Simulation summary

When LiNi2Si in Fm-3m, #225 (r2SCAN structure) is calculated with r2SCAN, the Sharvin conductance per unit area through the (001) plane is 1.14 ×10¹⁵ S/m², the Sharvin conductance per unit area through the (110) plane is 1.19 ×10¹⁵ S/m² and the Sharvin conductance per unit area through the (111) plane is 1.23 ×10¹⁵ S/m².

We ran r2SCAN + spin-orbit coupling on NbPd2 in Immm, #71 (remark: not checked against measurements) and found that its Sharvin conductance per unit area through the (001) plane is 0.587 ×10¹⁵ S/m², its Sharvin conductance per unit area through the (100) plane is 1.06 ×10¹⁵ S/m², its Sharvin conductance per unit area through the (010) plane is 0.921 ×10¹⁵ S/m², its Sharvin conductance per unit area through the (110) plane is 1.03 ×10¹⁵ S/m², its Sharvin conductance per unit area through the (101) plane is 1.04 ×10¹⁵ S/m² and its Sharvin conductance per unit area through the (011) plane is 0.872 ×10¹⁵ S/m².

We ran HSE06 on NbNiP2 in Pnma, #62 (r2SCAN structure, axes b < a < c) and found that its Sharvin conductance per unit area through the (001) plane is 0.245 ×10¹⁵ S/m², its Sharvin conductance per unit area through the (100) plane is 0.301 ×10¹⁵ S/m², its Sharvin conductance per unit area through the (010) plane is 0.266 ×10¹⁵ S/m², its Sharvin conductance per unit area through the (110) plane is 0.287 ×10¹⁵ S/m², its Sharvin conductance per unit area through the (101) plane is 0.305 ×10¹⁵ S/m² and its Sharvin conductance per unit area through the (011) plane is 0.265 ×10¹⁵ S/m².

We ran r2SCAN on ScOsB2 in Pnma, #62 (r2SCAN structure, axes b < a < c) and found that its Sharvin conductance per unit area through the (111) plane is 0.248 ×10¹⁵ S/m².

When Zr3Cu4Si4 in Immm, #71 (r2SCAN structure, axes a < b < c) is calculated with PBEsol, the Sharvin conductance per unit area through the (001) plane is 0.397 ×10¹⁵ S/m², the Sharvin conductance per unit area through the (100) plane is 0.355 ×10¹⁵ S/m², the Sharvin conductance per unit area through the (010) plane is 0.492 ×10¹⁵ S/m², the Sharvin conductance per unit area through the (110) plane is 0.395 ×10¹⁵ S/m², the Sharvin conductance per unit area through the (101) plane is 0.354 ×10¹⁵ S/m² and the Sharvin conductance per unit area through the (011) plane is 0.469 ×10¹⁵ S/m².

When C15 KBi2 (r2SCAN structure) is calculated with r2SCAN (remark: without dispersion, so weakly bound layers or chains may lie too far apart), the Sharvin conductance per unit area through the (001) plane is 0.517 ×10¹⁵ S/m², the Sharvin conductance per unit area through the (110) plane is 0.525 ×10¹⁵ S/m² and the Sharvin conductance per unit area through the (111) plane is 0.470 ×10¹⁵ S/m².

When Zr3Hg in Pm-3n (r2SCAN structure) is calculated with HSE06, the Sharvin conductance per unit area through the (001) plane is 0.420 ×10¹⁵ S/m², the Sharvin conductance per unit area through the (110) plane is 0.433 ×10¹⁵ S/m² and the Sharvin conductance per unit area through the (111) plane is 0.431 ×10¹⁵ S/m².

We ran LAK on Y4PtGa12 in Im-3m, #229 (r2SCAN structure) and found that its Sharvin conductance per unit area through the (001) plane is 0.267 ×10¹⁵ S/m², its Sharvin conductance per unit area through the (110) plane is 0.266 ×10¹⁵ S/m² and its Sharvin conductance per unit area through the (111) plane is 0.272 ×10¹⁵ S/m².

When B19 MoRh in Pmma, #51 is calculated with PBEsol (remark: not checked against measurements; the lattice has imaginary phonons at 295 K in one or more functionals), the Sharvin conductance per unit area through the (001) plane is 0.958 ×10¹⁵ S/m², the Sharvin conductance per unit area through the (100) plane is 1.10 ×10¹⁵ S/m², the Sharvin conductance per unit area through the (010) plane is 1.27 ×10¹⁵ S/m², the Sharvin conductance per unit area through the (110) plane is 1.30 ×10¹⁵ S/m², the Sharvin conductance per unit area through the (101) plane is 1.11 ×10¹⁵ S/m² and the Sharvin conductance per unit area through the (011) plane is 1.23 ×10¹⁵ S/m².

We ran HSE06 on Sc2Ni2In in P4/mbm, #127 (r2SCAN structure) and found that its Sharvin conductance per unit area through the (001) plane is 0.482 ×10¹⁵ S/m², its Sharvin conductance per unit area through the (100) plane is 0.225 ×10¹⁵ S/m², its Sharvin conductance per unit area through the (110) plane is 0.214 ×10¹⁵ S/m², its Sharvin conductance per unit area through the (101) plane is 0.469 ×10¹⁵ S/m² and its Sharvin conductance per unit area through the (111) plane is 0.449 ×10¹⁵ S/m².

When antiperovskite Y3SnC (r2SCAN structure) is calculated with LAK, the Sharvin conductance per unit area through the (001) plane is 0.351 ×10¹⁵ S/m², the Sharvin conductance per unit area through the (110) plane is 0.317 ×10¹⁵ S/m² and the Sharvin conductance per unit area through the (111) plane is 0.313 ×10¹⁵ S/m².

When hcp rhenium is calculated with RPBE (remark: not checked against measurements; the lattice has imaginary phonons at 295 K in one or more functionals), the Sharvin conductance per unit area through the (0001) plane is 1.49 ×10¹⁵ S/m², the Sharvin conductance per unit area through the (10-10) plane is 1.10 ×10¹⁵ S/m², the Sharvin conductance per unit area through the (11-20) plane is 1.10 ×10¹⁵ S/m², the Sharvin conductance per unit area through the (10-11) plane is 1.20 ×10¹⁵ S/m² and the mean ballistic G/A, averaged over all planes is 1.23 ×10¹⁵ S/m².

When V3B4 in Immm, #71 is calculated with r2SCAN + spin-orbit coupling (remark: not checked against measurements), the Sharvin conductance per unit area through the (001) plane is 0.720 ×10¹⁵ S/m², the Sharvin conductance per unit area through the (100) plane is 0.890 ×10¹⁵ S/m², the Sharvin conductance per unit area through the (010) plane is 0.785 ×10¹⁵ S/m², the Sharvin conductance per unit area through the (110) plane is 0.800 ×10¹⁵ S/m², the Sharvin conductance per unit area through the (101) plane is 0.883 ×10¹⁵ S/m² and the Sharvin conductance per unit area through the (011) plane is 0.781 ×10¹⁵ S/m².

When HfNi3 in R-3m, #166 (r2SCAN structure) is calculated with HSE06, the Sharvin conductance per unit area through the (0001) plane is 0.300 ×10¹⁵ S/m², the Sharvin conductance per unit area through the (10-10) plane is 0.178 ×10¹⁵ S/m², the Sharvin conductance per unit area through the (11-20) plane is 0.173 ×10¹⁵ S/m² and the Sharvin conductance per unit area through the (10-11) plane is 0.186 ×10¹⁵ S/m².

When AuCu3-type LaPb3 (r2SCAN structure) is calculated with r2SCAN + spin-orbit coupling, the Sharvin conductance per unit area through the (001) plane is 0.584 ×10¹⁵ S/m², the Sharvin conductance per unit area through the (110) plane is 0.572 ×10¹⁵ S/m² and the Sharvin conductance per unit area through the (111) plane is 0.566 ×10¹⁵ S/m².

When AuPb3 in I-42m, #121 (r2SCAN structure) is calculated with r2SCAN + spin-orbit coupling, the Sharvin conductance per unit area through the (001) plane is 0.341 ×10¹⁵ S/m², the Sharvin conductance per unit area through the (100) plane is 0.236 ×10¹⁵ S/m², the Sharvin conductance per unit area through the (110) plane is 0.230 ×10¹⁵ S/m², the Sharvin conductance per unit area through the (101) plane is 0.327 ×10¹⁵ S/m² and the Sharvin conductance per unit area through the (111) plane is 0.314 ×10¹⁵ S/m².

We ran PBEsol on LaPdSb in P63/mmc, #194 (r2SCAN structure) (remark: without dispersion, so weakly bound layers or chains may lie too far apart) and found that its Sharvin conductance per unit area through the (0001) plane is 0.0468 ×10¹⁵ S/m², its Sharvin conductance per unit area through the (10-10) plane is 0.0805 ×10¹⁵ S/m², its Sharvin conductance per unit area through the (11-20) plane is 0.0807 ×10¹⁵ S/m² and its Sharvin conductance per unit area through the (10-11) plane is 0.0758 ×10¹⁵ S/m².

We ran r2SCAN + spin-orbit coupling on HfGe2 in Cmcm (r2SCAN structure, axes c < a < b) and found that its Sharvin conductance per unit area through the (001) plane is 0.387 ×10¹⁵ S/m², its Sharvin conductance per unit area through the (100) plane is 0.357 ×10¹⁵ S/m², its Sharvin conductance per unit area through the (010) plane is 0.191 ×10¹⁵ S/m², its Sharvin conductance per unit area through the (110) plane is 0.351 ×10¹⁵ S/m², its Sharvin conductance per unit area through the (101) plane is 0.361 ×10¹⁵ S/m² and its Sharvin conductance per unit area through the (011) plane is 0.380 ×10¹⁵ S/m².

When HfNi2Si2 in I4/mmm, #139 is calculated with r2SCAN + spin-orbit coupling (remark: not checked against measurements), the Sharvin conductance per unit area through the (001) plane is 0.902 ×10¹⁵ S/m², the Sharvin conductance per unit area through the (100) plane is 0.690 ×10¹⁵ S/m², the Sharvin conductance per unit area through the (110) plane is 0.660 ×10¹⁵ S/m², the Sharvin conductance per unit area through the (101) plane is 0.736 ×10¹⁵ S/m², the Sharvin conductance per unit area through the (111) plane is 0.671 ×10¹⁵ S/m² and the mean ballistic G/A, averaged over all planes is 0.765 ×10¹⁵ S/m².

We ran HSE06 on CrB-type zirconium monosilicide (r2SCAN structure, axes c < a < b) and found that its Sharvin conductance per unit area through the (001) plane is 0.339 ×10¹⁵ S/m², its Sharvin conductance per unit area through the (100) plane is 0.299 ×10¹⁵ S/m², its Sharvin conductance per unit area through the (010) plane is 0.292 ×10¹⁵ S/m², its Sharvin conductance per unit area through the (110) plane is 0.304 ×10¹⁵ S/m², its Sharvin conductance per unit area through the (101) plane is 0.299 ×10¹⁵ S/m² and its Sharvin conductance per unit area through the (011) plane is 0.341 ×10¹⁵ S/m².

We ran HSE06 on BaZn2Sn2 in P4/nmm, #129 (r2SCAN structure) and found that its Sharvin conductance per unit area through the (001) plane is 0.0935 ×10¹⁵ S/m², its Sharvin conductance per unit area through the (100) plane is 0.395 ×10¹⁵ S/m², its Sharvin conductance per unit area through the (110) plane is 0.357 ×10¹⁵ S/m², its Sharvin conductance per unit area through the (101) plane is 0.368 ×10¹⁵ S/m² and its Sharvin conductance per unit area through the (111) plane is 0.344 ×10¹⁵ S/m².

We ran LAK on FeSi-type rhodium silicide (remark: not checked against measurements) and found that its Sharvin conductance per unit area through the (001) plane is 0.0942 ×10¹⁵ S/m², its Sharvin conductance per unit area through the (110) plane is 0.0968 ×10¹⁵ S/m², its Sharvin conductance per unit area through the (111) plane is 0.0983 ×10¹⁵ S/m² and its mean ballistic G/A, averaged over all planes is 0.0967 ×10¹⁵ S/m².

When CaCo2Si2 in I4/mmm, #139 is calculated with LAK (remark: not checked against measurements), the Sharvin conductance per unit area through the (001) plane is 0.543 ×10¹⁵ S/m², the Sharvin conductance per unit area through the (100) plane is 0.422 ×10¹⁵ S/m², the Sharvin conductance per unit area through the (110) plane is 0.410 ×10¹⁵ S/m², the Sharvin conductance per unit area through the (101) plane is 0.446 ×10¹⁵ S/m², the Sharvin conductance per unit area through the (111) plane is 0.419 ×10¹⁵ S/m² and the mean ballistic G/A, averaged over all planes is 0.459 ×10¹⁵ S/m².

We ran HSE06 on BaCuSn2 in Cmcm, #63 (r2SCAN structure, axes c < a < b) and found that its Sharvin conductance per unit area through the (111) plane is 0.424 ×10¹⁵ S/m².

We ran r2SCAN + spin-orbit coupling on NiPdGe in P4/nmm, #129 (r2SCAN structure) and found that its Sharvin conductance per unit area through the (001) plane is 0.250 ×10¹⁵ S/m², its Sharvin conductance per unit area through the (100) plane is 0.291 ×10¹⁵ S/m², its Sharvin conductance per unit area through the (110) plane is 0.284 ×10¹⁵ S/m², its Sharvin conductance per unit area through the (101) plane is 0.284 ×10¹⁵ S/m² and its Sharvin conductance per unit area through the (111) plane is 0.274 ×10¹⁵ S/m².

When Li2Pd in P6/mmm, #191 (r2SCAN structure) is calculated with r2SCAN + spin-orbit coupling (remark: the lattice has imaginary phonons at 295 K in one or more functionals), the Sharvin conductance per unit area through the (0001) plane is 0.830 ×10¹⁵ S/m², the Sharvin conductance per unit area through the (10-10) plane is 0.411 ×10¹⁵ S/m², the Sharvin conductance per unit area through the (11-20) plane is 0.398 ×10¹⁵ S/m² and the Sharvin conductance per unit area through the (10-11) plane is 0.715 ×10¹⁵ S/m².

When La2Zn3Ge6 in Cmcm, #63 (r2SCAN structure, axes c < a < b) is calculated with PBEsol, the Sharvin conductance per unit area through the (111) plane is 0.280 ×10¹⁵ S/m².

We ran r2SCAN on Li2IrGa in F-43m (r2SCAN structure) and found that its Sharvin conductance per unit area through the (001) plane is 0.747 ×10¹⁵ S/m², its Sharvin conductance per unit area through the (110) plane is 0.725 ×10¹⁵ S/m² and its Sharvin conductance per unit area through the (111) plane is 0.715 ×10¹⁵ S/m².

When Ni2HfGa in Fm-3m, #225 (r2SCAN structure) is calculated with r2SCAN, the Sharvin conductance per unit area through the (001) plane is 0.667 ×10¹⁵ S/m², the Sharvin conductance per unit area through the (110) plane is 0.733 ×10¹⁵ S/m² and the Sharvin conductance per unit area through the (111) plane is 0.781 ×10¹⁵ S/m².

We ran r2SCAN on D022 TaNi3 (r2SCAN structure) and found that its Sharvin conductance per unit area through the (001) plane is 0.521 ×10¹⁵ S/m², its Sharvin conductance per unit area through the (100) plane is 0.552 ×10¹⁵ S/m², its Sharvin conductance per unit area through the (110) plane is 0.600 ×10¹⁵ S/m², its Sharvin conductance per unit area through the (101) plane is 0.545 ×10¹⁵ S/m² and its Sharvin conductance per unit area through the (111) plane is 0.591 ×10¹⁵ S/m².

When LaRhIn2 in Cmcm, #63 (r2SCAN structure, axes a < c < b) is calculated with r2SCAN + spin-orbit coupling, the Sharvin conductance per unit area through the (111) plane is 0.363 ×10¹⁵ S/m².

When Zr2Ga in I4/mcm (r2SCAN structure) is calculated with LAK, the Sharvin conductance per unit area through the (001) plane is 0.658 ×10¹⁵ S/m², the Sharvin conductance per unit area through the (100) plane is 0.513 ×10¹⁵ S/m², the Sharvin conductance per unit area through the (110) plane is 0.504 ×10¹⁵ S/m², the Sharvin conductance per unit area through the (101) plane is 0.673 ×10¹⁵ S/m² and the Sharvin conductance per unit area through the (111) plane is 0.638 ×10¹⁵ S/m².